Computed values

## UAu2Bi6 in R-3m
r2SCAN results
density: 10.76 g/cm³
energy above competing phases: 41 meV/atom
cohesive energy: 3.01 eV/atom
states at Fermi level: 0.41 per eV per atom

## wurtzite-derived BeCN₂
PBE results
magnetic moment: 0.00 μB per atom

## monoclinic ThAlF₇ in #4
TASK results
computed band gap: 8.00 eV

## monoclinic NbCuI₂Cl₆ in #8
r2SCAN+rVV10 results
volume: 28.0 Å³ per atom

## tetragonal PtNdSi in #109
PBE results
volume: 21.5 Å³ per atom

## orthorhombic SrLi₂Ge in #59
PBE results
magnetic moment: 0.00 μB per atom

## monoclinic Be₂SrF₆ in #3
r2SCAN0 results
formation energy: -3.82 eV per atom

## CsBaAs in P4/nmm
r2SCAN results
formation energy: -0.96 eV per atom